According to rev-vdW-DF2, PtO on the (111) surface of platinum has a shortest Pt-Pt bond length at the adsorbate/surface interface of 2.55 Å and a r(Pt–O) within the adsorbate of 1.74 Å.